According to PBEsol, a (100)-oriented surface of orthorhombic perovskite CaRuO3 (film thickness 11.1 Å) has a magnetization M of 0.3 μ_B/atom. According to SevenNet-0+D3(BJ) (machine-learned potential), neutral V_Si (4-fold site) in orthorhombic Ge3Si3N8 in Imm2, orthorhombic (28-atom cell, chemical potentials of the pure elements) has a defect formation enthalpy ΔH_f of 9.1 eV. According to PBEsol, a (001)-oriented surface of cubic Co in Fm-3m, cubic (film thickness 12.2 Å) has a magnetization M of 1.7 μ_B/atom. At the PBEsol level, monoclinic CsInSe3 in P21/c, monoclinic shows a length of lattice vector a of 7.970 Å, a unit-cell parameter b of 11.81 Å, a cell parameter along the c axis of 7.360 Å, a density of 4.653 g cm⁻³, a mean nearest-neighbour distance of 2.721 Å and a β (conventional cell) of 93.27 °. As measured, bulk LaCuOSe (P4/nmm) has a band gap of 2.8 eV (direct). At the HSE06 level, the (100) surface of LaCuOSe in P4/nmm (6.0 Å film) shows a computed smallest direct gap of 1.870 eV. According to optB88-vdW, hexagonal NbW2MoSe8 in P-6m2, hexagonal has a DOS within ~0.4 eV of E_F of 0.241 states/eV per atom. According to PBEsol, neutral V_N (next to 3 Cu) in hexagonal CuGa2SiN4 in P-6m2, hexagonal (32 atoms/cell) has a mean radial shift ⟨Δr⟩ of the defect's first neighbours (negative if inward) of -0.338 Å and a maximum host-atom displacement of 0.338 Å. At the PBE+D3(BJ) level, a neutral W vacancy in TaWS4 in P-6m2 (24-atom cell) shows a mean radial shift ⟨Δr⟩ of the defect's first neighbours (negative if inward) of 0.037 Å and a maximum host-atom displacement of 0.084 Å. According to PET-MAD-S 1.6+D3(BJ) (machine-learned potential), rhombohedral In5Ga2N7 in R3m, rhombohedral has a formation energy per atom of -0.3 eV/atom. According to r²SCAN+D3(BJ), a neutral Te interstitial in Mo2Se3Te in P3m1 (24-atom cell) (remark: doubtful: the cells may differ in a second way, such as a distortion that only some of them made, so their differences needn't come from the stated change) has a maximum host-atom displacement of 1.256 Å. At the PBE level, a (110)-oriented surface of B2 SiCo (film thickness 17.7 Å) shows a mean nearest-neighbour distance of 2.368 Å, a slab thickness between the outermost nuclei of 15.95 Å and a minimum interatomic distance of 2.288 Å. At the PBEsol level, neutral V_O in rutile TiO2 in P42/mnm, tetragonal (24 atoms/cell) (remark: doubtful: the moment doesn't fit the electron count, so bands are partly filled on this k-mesh) shows a net spin magnetization integrated over the cell of 0.794 μB and a maximum local spin moment of 0.152 μB. At the PBEsol level, a neutral P vacancy in Al4PAsSb2 in P1 (32-atom cell) (remark: doubtful) shows a computed width of the largest electronic gap close to E_F of 0.247 eV. Measurements on W (Im-3m) find a mean surface energy of 2.765 J/m². At the EAM (force field) level, the (111) surface of W in Im-3m (6.4 Å film) shows a specific surface energy of 3.0 J m⁻². According to r2SCAN, neutral V_Ti (11-fold site) in hexagonal Ti5Ga4 in P63/mcm, hexagonal (36 atoms/cell) has a mean radial shift ⟨Δr⟩ of the defect's first neighbours (negative if inward) of -0.097 Å and a maximum host-atom displacement of 0.452 Å. At the PET-MAD-S 1.6 (machine-learned potential) level, monoclinic GaAlS3 in Cm, monoclinic shows a volume of 19 Å³ per atom.